{"compound": "an extra B atom in amorphous WSi2", "system": "in one cell, at the highest saddle of the easiest endless path, with nearby atoms Si 2.07, Si 2.10, Si 2.11, Si 2.16, W 2.18 Å away", "method": "DFT-r2SCAN", "remark": "a learned potential made the glass", "Bader charge of B [e]": -1.26, "rough partial volume of B [Å³]": 6.7, "largest displacement of a host atom (one of Si) [Å]": 0.39}
{"compound": "4H-SiC", "space_group": "P63mc", "system": "B on C's site next to S on C's site, 4H polytype, charge -1, on the C site with 4 Si at 1.88 to 1.90 Å and the C site with 4 Si at 1.89 Å, atom: B with 4 Si at 1.87 to 1.92 Å, part of the defect", "method": "DFT-r2SCAN", "Bader charge of B (ground state) [e]": -2.62}
{"compound": "(111) surface of TiN with a full NH overlayer where the next nitrogen layer would lie", "system": "B atom (in BCl2; bonded to 2 Cl, and to N of the surface) of the adsorbed product of the step N-H* + BCl3 → N-BCl2* + HCl, coverage 1.08 × 10¹⁴ cm⁻²", "method": "r2SCAN on r2SCAN+rVV10 geometries", "remark": "an idealized termination; the product may have lower forms", "Bader charge of B (ground state) [e]": 2.08, "Bader charge of B (with the core hole, counting its charge) [e]": 0.82, "adsorbate's gain of Bader electrons with the core hole (which overstates the charge transfer)": 1.35}